{"formula": "sapphire (Al2O3)", "case": "lanthanum-gallium pair (La_Al–Ga_Al), charge -1, spin 1/2, about C1 symmetry, nucleus: O with 3 Al at 1.81 to 1.92 Å and 1 Ga at 1.98 Å, 1.98 Å from the atom with the most spin", "xc": "r²SCAN on HSE06 geometries", "remark": "this charge is never the stable one", "¹⁷O nuclear quadrupole coupling e²Qq/h [MHz]": 1.86, "atomic spin population (Voronoi partitioning) [electrons]": 0.112}
{"formula": "HCN* on Ir(100)", "xc": "r²SCAN+rVV10//rev-vdW-DF2", "remark": "the same calculation in rev-vdW-DF2 missed its lab check on binding energies", "adsorption free energy in the harmonic approximation at 200 °C and 10 Pa [eV]": -1.25, "adsorption free energy in the harmonic approximation at 300 °C and 10 Pa [eV]": -0.98, "adsorption free energy in the harmonic approximation at 400 °C and 10 Pa [eV]": -0.72}